First-principles data

InSiS3 in P-31m, +0.5% biaxial strain in the (0001) plane / DFT-LDA / softest optical mode frequency at q = 0 (negative if unstable) 51.24 cm^-1
Zr4Sc2C3 in C2/m / hybrid DFT (HSE06) / softest optical mode frequency at q = 0 (negative if unstable) 154.8 cm^-1
Al4InNPAs3 in Cm / DFT (PBEsol) / computed Eg 0.65 eV
LaInS2 in Pmma / hybrid DFT (HSE06) / DOS within ~0.2 eV of EF 0.221 states/eV per atom
Br3F in Cmc2_1, at a pressure of 6 GPa / DD-r2SCANH / computed Eg 2.62 eV
TiPtS4 in P-3m1, in the unit cell of TiPtSe4 / r2SCAN+D3(BJ) (remark: without LO-TO splitting) / highest Γ-point phonon frequency 326 cm^-1
Ti2PdAg in Fm-3m / DFT (PBEsol) / V/N 16.0 A^3/atom
Ba3SnS4 in Pmm2, at a pressure of 4 GPa / hybrid DFT (HSE06) / computed Eg^dir 1.613 eV
ScNb2Al in P4/mmm / LDA (VWN) (remark: doubtful: the average over energy may be far from the value at the Fermi level itself, and can even change the other way) / DOS within ~0.2 eV of EF 0.779 states/eV per atom
Sc3ZnGa3Ge2 in P-62m / hybrid DFT (HSE06) (remark: doubtful: it includes the strain energy of another functional's geometry) / E_form -0.58 eV atom⁻¹
Tl3Ga3SeS2Te3 in P1, at a pressure of 3 GPa / HSE06+D3(BJ) / computed Eg 0.00 eV
Ca2N2S in C2/c / hybrid DFT (HSE06) / softest optical mode frequency at q = 0 (negative if unstable) 110.5 cm^-1
TiSi3C4 in P-4m2 / PET-MAD-S 1.6 (machine-learned potential) / E_form -0.27 eV atom⁻¹
MnAl2 in P6/mmm / SevenNet-l3i5 (machine-learned potential) (remark: not the ground state; without LO-TO splitting) / highest Γ-point phonon frequency 472 cm^-1
Al6P2AsSb3 in P3m1 / r2SCAN+D3(BJ) / V/N 24.8 A^3/atom
TiTaNbIr in F-43m, (001)-plane biaxial strain: -1.5% / PET-MAD-S 1.6 (machine-learned potential) / V/N 16.0 A^3/atom
HfTa2W3 in Amm2, in the unit cell of TiTa2W3 / DFT (r2SCAN) / DOS within ~0.2 eV of EF 0.811 states/eV per atom / free-carrier plasma energy averaged over all directions 6.756 eV / direction-averaged resistivity scaling figure of merit (ρ0λ) 6.897 10⁻¹⁶ Ω m²
Sn2S3Se in C2/m / HISS / computed Eg 1.69 eV
ZrFeIrIn in F-43m / DFT (r2SCAN) (remark: doubtful: the gap is so narrow that the bands may be crossed or inverted) / computed Eg^dir 0.068 eV
CaYSn2 in P4/mmm / DFT (PBEsol) / E_form -0.68 eV atom⁻¹
MoCo5 in P-62m / r2SCAN+SOC (remark: doubtful) / computed Eg 0.00 eV
In3AlAsSb3 in Amm2 / hybrid DFT (HSE06) / softest optical mode frequency at q = 0 (negative if unstable) 38.11 cm^-1
Sc2NbAlC in P4/mmm / DFT (PBEsol) / V/N 16.7 A^3/atom
Ta3Se2 in I4/mmm / rVV10 / computed Eg 0.00 eV